compound, symmetry, case, method, remark, result
Os2Si3, "Pbcn, No. 60", "As dopant on a Si site, site 8d at 0.13 0.4 0.4", HSE06 hybrid DFT, -, transition level above valence band (+1/0) 1.42 eV; transition level below conduction band (+1/0) 0.00 eV
Ag2Cd3P10, R3m, "O on P's site, site 9b at 0.18 0.82 0.24, in the growth that favours it most", r²SCAN with HSE06 band edges, further charges may be stable, formation energy with Fermi level in mid gap 2.10 eV
diamond (C), -, H-Si pair (H_i–Si_C), r2SCAN meta-GGA, Si_C–H_i(0) is lower with its parts further apart, transition level above valence band (+1/0) 1.48 eV; transition level above valence band (0/-1) 3.21 eV
post-perovskite MgGeO3, -, Ge-on-Mg antisite defect, r²SCAN with HSE06 band edges, further charges may be stable, transition level above valence band (+2/0) 2.91 eV; transition level below conduction band (+2/0) 1.82 eV
Hf7ZrO16, "P1, No. 1", -, r2SCAN meta-GGA, -, volume 11 Å³ per atom
Ca8AsP3I4, "R-3m, No. 166", "Ca vacancy, site 6c at 0 0 0.27", r²SCAN+rVV10 with HSE06 band edges, -, unpaired electrons (charge -1) 1; unpaired electrons (charge -2) 0.00
AgCuAl2O4, "P-6m2, No. 187", "neutral O vacancy, site 2g at 0 0 0.18, O-rich", r2SCAN meta-GGA, -, unrelaxed formation energy 5.93 eV; change of net moment 0.0 μB
Nb2NiAl3 (10-11) surface, "P6_3/mmc, No. 194", "top layer 2 Al, then Ni", r2SCAN meta-GGA, -, work function 4.7 eV